DFT results

CuP2SbSe6 (C2) / PBEsol+D3 (remark: doubtful: it includes the strain energy of another functional's geometry) / E_form: -0.09 eV/atom
Ba3HfPb2O9 (P4/mmm) / LAK (remark: doubtful: it includes the strain energy of another functional's geometry) / E_form: -2.54 eV/atom
CoGe (Pnma) / PET-OMat-S (machine-learned potential) / E_form: -0.21 eV/atom
Li2BaSrH6 (P4/mmm) / PET-OMat-S (machine-learned potential) / E_form: -0.52 eV/atom